Calculated properties

According to MACE-MPA-0 (machine-learned potential), InGaAl2O6 [R3] has a stiffness matrix element C44 of 89.45 GPa, a polycrystalline Poisson's ratio ν (Hill average) of 0.281, an aggregate compressional wave velocity VP of 7.618 km/s, a S-wave velocity of the polycrystalline material of 4.203 km/s and a Debye temperature from elastic constants of 647.9 K. According to DFT-PBEsol, In₃P₂Sb [No. 156] has a stiffness matrix element C44 of 22.81 GPa. According to MACE-MPA-0 (machine-learned potential), GaAlSc₂P₄ [No. 156] has a stiffness matrix element C44 of 14.29 GPa, a polycrystalline Poisson's ratio ν (Hill average) of 0.358, an aggregate compressional wave velocity VP of 5.884 km/s, a S-wave velocity of the polycrystalline material of 2.769 km/s and a Debye temperature from elastic constants of 323.5 K. At the MACE-MPA-0 (machine-learned potential) level, Sn₂InCuO₆ [No. 146] shows a stiffness matrix element C44 of 34.48 GPa, a polycrystalline Poisson's ratio ν (Hill average) of 0.320, an aggregate compressional wave velocity VP of 5.114 km/s, a S-wave velocity of the polycrystalline material of 2.632 km/s and a Debye temperature from elastic constants of 375.2 K.